Calculated properties

| formula | system | method | remark | shortest lattice parameter of the pseudocubic cell [angstrom] | intermediate pseudocubic lattice parameter [angstrom] | pseudocubic long-axis length [angstrom] |
|---|---|---|---|---|---|---|
| antipolar o-HfO2 (Pbca) with 6.25% Gd cation substitution compensated by 1.56% vacancies on the O sublattice | clamped to the polar phase's (001) plane at -1% biaxial strain, in its own lowest orientation, one quasi-random Hf30Gd2O63 cell | r²SCAN+rVV10 | not checked against measurements | 4.986 | 5.105 | 5.198 |